1. calcite lutetium borate (space group No. 167): DFT-r2SCAN ρ 6.89 g/cm³, E<sub>coh</sub> per atom 7.13 eV atom⁻¹; vs experimental value: LuBO3 (phase not stated): density = 6.9 g/cm³
2. HfVP (space group No. 62): DFT-r2SCAN shear modulus of elasticity 122 GPa, tensile modulus 303 GPa
3. Na2SnSe2S (space group C2/m): DFT-HSE06 calculated bandgap 1.72 eV
4. (191) RhPt<sub>6</sub>Ge surface (space group No. 63): DFT-r2SCAN γ<sub>surf</sub> 1.60 J/m²
5. tungsten telluride (space group No. 12): r2SCAN+rVV10 ΔE<sub>f</sub> -0.10 eV atom⁻¹; vs experimental value: WTe2 (Pmn21): formation enthalpy = -38 kJ/mol, or -0.131 eV/atom (single crystal, 298.15 K, fluorine combustion calorimetry)
6. Ag<sub>8</sub>CuMg<sub>15</sub>Ga<sub>7</sub>TiS<sub>32</sub> (space group No. 1): r2SCANh calculated E<sub>g</sub> (with SOC) 1.94 eV, ρ 3.37 g/cm³, energy above the convex hull of competing phases 22 meV atom⁻¹
7. Ca<sub>7</sub>AgGe<sub>7</sub>(PF<sub>6</sub>)F<sub>42</sub> (space group No. 146): DFT-r2SCAN shear modulus of elasticity 16 GPa, tensile modulus 34 GPa
8. MoB6O12 (space group R-3): r2SCAN+rVV10 ΔE<sub>f</sub> -2.40 eV atom⁻¹
9. (001) InAs<sub>3</sub>O<sub>9</sub> surface (space group No. 33): DFT-r2SCAN γ<sub>surf</sub> 0.65 J/m²
10. ThAl<sub>2</sub>Ge<sub>2</sub> (space group No. 164): DFT-r2SCAN ρ 6.58 g/cm³, energy above the convex hull of competing phases 12 meV atom⁻¹, E<sub>coh</sub> per atom 4.57 eV atom⁻¹, density of states at the Fermi level 0.44 per eV per atom
11. K<sub>2</sub>Ag<sub>8</sub>MnAl<sub>5</sub>F<sub>28</sub> (space group No. 83): r2SCAN+rVV10 ρ 4.97 g/cm³, energy above the convex hull of competing phases 17 meV atom⁻¹, E<sub>coh</sub> per atom 4.46 eV atom⁻¹
12. V<sub>3</sub>Pt<sub>4</sub> (space group No. 38): DFT-r2SCAN bulk elastic modulus 219 GPa